CaGeK$_2$S$_4$Sn (#8)
functional: AM05
remark: doubtful: the cell and its end members may not have kept one structure
energy of mixing from K2CaSn2S4 and K2CaGe2S4 in the C2/m structure: 1.684 meV/atom